DFT results

AlN(10$\bar{1}$0) surface terminated by one NH$_{2}$ per top-layer Al and one H per top-layer N, reaction N-H* + N-Ga(NH2)2* → (N)2Ga(NH2)* + NH3 (condensation; following N-H* + GaMe3 → N-GaMe2* + CH4 and then N-GaMe2* + NH3 → N-GaMe(NH2)* + CH4 and then N-GaMe(NH2)* + NH3 → N-Ga(NH2)2* + CH4; the grafted Ga is bonded to one N and one NH2 of the surface), A = 0.93 nm² per surface cell by r²SCAN+rVV10 -> transition-state interatomic distance of the H–N bond made in the reaction 1.35 angstrom, TS bond length of the N–H bond that is cleaved 1.28 angstrom, TS bond length of the Ga–N bond that is cleaved 1.99 angstrom, lower bound on the TS imaginary frequency 1006 cm⁻¹
(101) face of α-cristobalite (SiO$_{2}$) bearing 4.9 single silanols (≡Si–OH) per square nanometre, reaction Al-O-H* + Sn(NMe2)4 → Al-O-Sn(NMe2)3* + HNMe2 (next cycle's ligand exchange; following O-H* + AlMe3 → O-AlMe2* + CH4 and then O-AlMe2* + H2O → O-AlMe(OH)* + CH4 and then O-AlMe(OH)* + H2O → O-Al(OH)2* + CH4; the grafted Al is bonded to one O and one OH of the surface), in-plane supercell area of 1.63 nm² by r²SCAN+rVV10 (remark: the starting surface has a lower form) -> TS bond length of the new H-N bond 1.34 angstrom, TS bond length of the new Sn-O bond 2.30 angstrom, TS bond length of the scissile O-H bond 1.19 angstrom, TS bond length of the scissile Sn-N bond 2.15 angstrom, TS imaginary frequency (lower bound) 914 cm⁻¹